DFT results

At the rev-vdW-DF2 level, solid Co(C6H12N3S2)3 (C6H12N3S2 has SMILES CN(C)C(=S)N=C([S-])N(C)C) (molecular crystal, space group Pca21, 4 formula units per primitive cell) (remark: this method missed its lab check on differences between like compounds; melting and decomposition are ignored; this method overstates metal-organics' vapor pressures, on average over tenfold; a very soft mode may overstate the entropy and pressure; this functional's sublimation energies depend on the pseudopotentials) shows a log10 of the vapor pressure in Pa (25 °C) of -19.0, a log10 of the vapor pressure in Pa (300 °C) of 0.3, a log10 of the vapor pressure in Pa (350 °C) of 1.9, a log10 of the vapor pressure in Pa (400 °C) of 3.3 and a sublimation temperature at a vapor pressure of 1 Torr of 630 K.
At the PBE0-D4//rev-vdW-DF2 level, crystalline ZrCl4 (crystallizing as chains in P2/c, with Z = 2 for the primitive cell) (remark: the same calculation in rev-vdW-DF2 missed its lab check on differences between like compounds; melting and decomposition are ignored) shows a log10 of the vapor pressure in Pa (25 °C) of -1.0, a log10 of the vapor pressure in Pa (75 °C) of 1.2, a log10 of the vapor pressure in Pa (125 °C) of 2.9, a log10 of the vapor pressure in Pa (175 °C) of 4.2 and a sublimation temperature at a vapor pressure of 1 Torr of 373 K.
According to rev-vdW-DF2, solid Ta2(OiPr)8(OMe)2 (molecular solid, P-1, 1 f.u. per primitive cell) (remark: this method missed its lab check on differences between like compounds; melting and decomposition are ignored; this method overstates metal-organics' vapor pressures, on average over tenfold; a very soft mode may overstate the entropy and pressure; this functional's sublimation energies depend on the pseudopotentials) has a log10 of the vapor pressure in Pa (25 °C) of -5.2, a log10 of the vapor pressure in Pa (100 °C) of 0.0, a log10 of the vapor pressure in Pa (150 °C) of 2.4, a log10 of the vapor pressure in Pa (200 °C) of 4.3 and a sublimation temperature at a vapor pressure of 1 Torr of 417 K.
At the r2SCAN+rVV10//rev-vdW-DF2 level, crystalline GeF4 (molecular solid, I-43m, 1 f.u. per primitive cell) (remark: the same calculation in rev-vdW-DF2 missed its lab check on differences between like compounds; melting and decomposition are ignored) shows a log10 of the vapor pressure in Pa (-175 °C) of -14.1, a log10 of the vapor pressure in Pa (-125 °C) of -4.8, a log10 of the vapor pressure in Pa (-75 °C) of -0.3, a log10 of the vapor pressure in Pa (25 °C) of 4.1 and a sublimation temperature at a vapor pressure of 1 Torr of 242 K.
At the r2SCAN+rVV10//rev-vdW-DF2 level, solid Os2(C5HF6N2)2(CO)6 (C5HF6N2 has SMILES FC(F)(F)c1cc(C(F)(F)F)[n-]n1) (molecular crystal, sp. gr. P-421m, Z(primitive) = 2) (remark: the same calculation in rev-vdW-DF2 missed its lab check on differences between like compounds; melting and decomposition are ignored) shows a log10 of the vapor pressure in Pa (25 °C) of -7.2, a log10 of the vapor pressure in Pa (50 °C) of -5.2, a log10 of the vapor pressure in Pa (100 °C) of -2.1, a log10 of the vapor pressure in Pa (150 °C) of 0.3 and a sublimation temperature at a vapor pressure of 1 Torr of 473 K.
According to r2SCAN-D4//rev-vdW-DF2, solid C3H6F5NOSi (SMILES C[N+]1(C)O[Si-]1(F)(F)C(F)(F)F) (4 formula units per primitive unit cell of the Pnma molecular crystal) (remark: the same calculation in rev-vdW-DF2 missed its lab check on differences between like compounds; melting and decomposition are ignored; the molecule's bonding changes as it leaves the crystal) has a log10 of the vapor pressure in Pa (-50 °C) of -1.0, a log10 of the vapor pressure in Pa (0 °C) of 1.9, a log10 of the vapor pressure in Pa (25 °C) of 3.0, a log10 of the vapor pressure in Pa (50 °C) of 3.9 and a sublimation temperature at a vapor pressure of 1 Torr of 278 K.
According to PBE0-D4//rev-vdW-DF2, solid C2H8Br2Si2 (SMILES Br[SiH2]CC[SiH2]Br) (molecular lattice, primitive orthorhombic, sp. gr. Pbca, Z = 4) (remark: the same calculation in rev-vdW-DF2 missed its lab check on differences between like compounds; melting and decomposition are ignored) has a log10 of the vapor pressure in Pa (-25 °C) of -0.3, a log10 of the vapor pressure in Pa (25 °C) of 2.4, a log10 of the vapor pressure in Pa (75 °C) of 4.3 and a sublimation temperature at a vapor pressure of 1 Torr of 293 K.
At the rev-vdW-DF2 level, solid Mo(C2HF2N)(CO)5 (C2HF2N has SMILES [C-]#[N+]C(F)F) (molecular crystal, space group P-1, Z = 2 in the primitive cell, hypothetical structure based on the Cr analogue) (remark: this method missed its lab check on differences between like compounds; melting and decomposition are ignored; this method overstates metal-organics' vapor pressures, on average over tenfold; a very soft mode may overstate the entropy and pressure; this functional's sublimation energies depend on the pseudopotentials) shows a log10 of the vapor pressure in Pa (-75 °C) of -3.1, a log10 of the vapor pressure in Pa (-25 °C) of 1.5, a log10 of the vapor pressure in Pa (25 °C) of 4.4 and a sublimation temperature at a vapor pressure of 1 Torr of 258 K.
At the r2SCAN+rVV10//rev-vdW-DF2 level, crystalline Zr(NO3)4 (molecular crystal, space group P21/c, Z = 4 in the primitive cell, hypothetical structure based on the Ti analogue) (remark: the same calculation in rev-vdW-DF2 missed its lab check on differences between like compounds; melting and decomposition are ignored) shows a log10 of the vapor pressure in Pa (-25 °C) of -4.4, a log10 of the vapor pressure in Pa (25 °C) of -0.9, a log10 of the vapor pressure in Pa (75 °C) of 1.5 and a sublimation temperature at a vapor pressure of 1 Torr of 364 K.
At the r2SCAN+rVV10//rev-vdW-DF2 level, crystalline Co(C5H5)2 (molecular crystal, space group P21/c, Z = 2 in the primitive cell, hypothetical structure based on the Fe analogue) (remark: the same calculation in rev-vdW-DF2 missed its lab check on differences between like compounds; melting and decomposition are ignored; the crystal's vibrations may need more k-points) shows a log10 of the vapor pressure in Pa (0 °C) of -1.1, a log10 of the vapor pressure in Pa (25 °C) of 0.2, a log10 of the vapor pressure in Pa (50 °C) of 1.3, a log10 of the vapor pressure in Pa (100 °C) of 3.1 and a sublimation temperature at a vapor pressure of 1 Torr of 344 K.
According to rev-vdW-DF2, solid W2Cl10 (molecular crystal, space group P-1, 1 formula unit per primitive cell, hypothetical packing copied from the Mo analogue) (remark: this method missed its lab check on differences between like compounds; melting and decomposition are ignored; the crystal's vibrations may need more k-points; the crystal's electronic state is unsure; this functional's sublimation energies depend on the pseudopotentials) has a log10 of the vapor pressure in Pa (25 °C) of -2.6, a log10 of the vapor pressure in Pa (75 °C) of -0.1, a log10 of the vapor pressure in Pa (125 °C) of 1.9, a log10 of the vapor pressure in Pa (175 °C) of 3.3 and a sublimation temperature at a vapor pressure of 1 Torr of 407 K.
At the PBE0-D4//rev-vdW-DF2 level, solid Ta(NtBu)(NMe2)3 (R-3 molecular crystal, 2 f.u. per primitive unit cell, hypothetical packing using the Nb analogue as template, disorder reduced to one ordered configuration) (remark: the same calculation in rev-vdW-DF2 missed its lab check on differences between like compounds; melting and decomposition are ignored; this method overstates metal-organics' vapor pressures, on average over tenfold) shows a log10 of the vapor pressure in Pa (25 °C) of 2.5, a log10 of the vapor pressure in Pa (75 °C) of 4.5, a log10 of the vapor pressure in Pa (125 °C) of 6.0 and a sublimation temperature at a vapor pressure of 1 Torr of 291 K.